Computed values

DFT (PBEsol) predicts that B<sub>3</sub>CCo<sub>2</sub>Gd<sub>2</sub> [P1, No. 1] has a mean B NN distance of 1.615 angstrom.